First-principles data

At the r2SCAN level, rhombohedral ordered Zr₀.₅Ti₀.₅Ni (space group R3̄m) shows an average net Bader charge per Zr atom of 1.52 e, an average net Bader charge per Ti atom of 1.26 e and an average net Bader charge per Ni atom of -1.39 e. At the r2SCAN level, orthorhombic Ca₃O₈Ta₂ (space group Cmce) shows an average net Bader charge per Ca atom of 1.62 e, an average net Bader charge per Ta atom of 2.81 e and an average net Bader charge per O atom of -1.31 e. At the r2SCAN+U level, UTa3O10 (space group Fddd) shows an average net Bader charge per U atom of 2.88 e, an average net Bader charge per Ta atom of 3.09 e and an average net Bader charge per O atom of -1.21 e. At the r2SCAN+U+rVV10 level, tetragonal Cl₆K₃Ni (space group P4/mnc) shows an average net Bader charge per K atom of 0.87 e, an average net Bader charge per Ni atom of 1.19 e and an average net Bader charge per Cl atom of -0.63 e. According to r2SCAN, orthorhombic Mo₄NbW (space group Cmmm) has an average net Bader charge per Nb atom of 0.74 e, an average net Bader charge per W atom of -0.31 e and an average net Bader charge per Mo atom of -0.11 e. According to r2SCAN, orthorhombic Ca₂Ge₃Li (space group Pnnm) has an average net Bader charge per Li atom of 0.85 e, an average net Bader charge per Ca atom of 1.38 e and an average net Bader charge per Ge atom of -1.20 e. At the r2SCAN level, rhombohedral ordered Mg₂Sn₀.₅Ge₀.₅ (space group R3̄m) shows an average net Bader charge per Mg atom of 1.53 e, an average net Bader charge per Sn atom of -3.06 e and an average net Bader charge per Ge atom of -3.08 e. According to r2SCAN, orthorhombic Al₂Cu₂Ga (space group Pmmn) has an average net Bader charge per Cu atom of -1.54 e, an average net Bader charge per Ga atom of -0.05 e and an average net Bader charge per Al atom of 1.56 e. At the r2SCAN+rVV10 level, La2OCl3 (space group C2/m) shows an average net Bader charge per La atom of 1.88 e, an average net Bader charge per O atom of -1.38 e and an average net Bader charge per Cl atom of -0.75 e. At the r2SCAN level, triclinic Al₈Cr₄Si₃ (space group P1̄) shows an average net Bader charge per Cr atom of -0.90 e, an average net Bader charge per Al atom of 0.78 e and an average net Bader charge per Si atom of -0.88 e. According to r2SCAN, Hf2ZrPd4As4 (space group Pm) has an average net Bader charge per Hf atom of 1.76 e, an average net Bader charge per Zr atom of 1.66 e, an average net Bader charge per Pd atom of -0.47 e and an average net Bader charge per As atom of -0.83 e. According to r2SCAN, orthorhombic Au₂Ga₅Sr (space group Immm) has an average net Bader charge per Sr atom of 1.43 e, an average net Bader charge per Au atom of -1.14 e and an average net Bader charge per Ga atom of 0.17 e. According to r2SCAN+rVV10, monoclinic C₂H₈CdN₄O₈Re₂S₂ (space group P2₁/c) has an average net Bader charge per Cd atom of 1.25 e, an average net Bader charge per Re atom of 2.92 e, an average net Bader charge per C atom of 1.09 e, an average net Bader charge per O atom of -0.95 e, an average net Bader charge per N atom of -1.30 e and an average net Bader charge per H atom of 0.49 e. At the r2SCAN level, orthorhombic BiPd₆Sb (space group Pmma) shows an average net Bader charge per Pd atom of -0.20 e, an average net Bader charge per Bi atom of 0.64 e and an average net Bader charge per Sb atom of 0.56 e. At the r2SCAN+rVV10 level, orthorhombic AsSe₂Sr₄ (space group Cmcm) shows an average net Bader charge per Sr atom of 1.38 e, an average net Bader charge per As atom of -2.09 e and an average net Bader charge per Se atom of -1.56 e. According to r2SCAN+rVV10, rhombohedral CdCl₆Cs₄ (space group R3̄c) has an average net Bader charge per Cs atom of 0.86 e, an average net Bader charge per Cd atom of 1.20 e and an average net Bader charge per Cl atom of -0.77 e. At the r2SCAN level, rhombohedral Ca₃PdZn₈ (space group R3̄m) shows an average net Bader charge per Ca atom of 1.34 e, an average net Bader charge per Pd atom of -1.16 e and an average net Bader charge per Zn atom of -0.36 e. At the r2SCAN level, orthorhombic AlNi₂Y (space group Pmma) shows an average net Bader charge per Y atom of 1.59 e, an average net Bader charge per Ni atom of -1.03 e and an average net Bader charge per Al atom of 0.48 e. According to r2SCAN, Hf3ZrZn4 (space group P4/mmm) has an average net Bader charge per Hf atom of 1.07 e, an average net Bader charge per Zr atom of 1.08 e and an average net Bader charge per Zn atom of -1.07 e. According to r2SCAN, tetragonal AuHfMoTi (space group P4mm) has an average net Bader charge per Hf atom of 1.32 e, an average net Bader charge per Ti atom of 1.24 e, an average net Bader charge per Mo atom of -1.07 e and an average net Bader charge per Au atom of -1.48 e. At the r2SCAN level, orthorhombic PtRh₅Ti₂ (space group Pbam) shows an average net Bader charge per Ti atom of 1.58 e, an average net Bader charge per Rh atom of -0.46 e and an average net Bader charge per Pt atom of -0.84 e. At the r2SCAN level, TaCoZn (space group Cmcm) shows an average net Bader charge per Ta atom of 1.20 e, an average net Bader charge per Co atom of -1.06 e and an average net Bader charge per Zn atom of -0.14 e. According to r2SCAN, kyanite-type Al₂GeO₅ has an average net Bader charge per Al atom of 2.60 e, an average net Bader charge per Ge atom of 2.51 e and an average net Bader charge per O atom of -1.54 e. At the r2SCAN level, orthorhombic NiPt₆V₂ (space group Fmmm) shows an average net Bader charge per V atom of 1.37 e, an average net Bader charge per Ni atom of 0.22 e and an average net Bader charge per Pt atom of -0.49 e.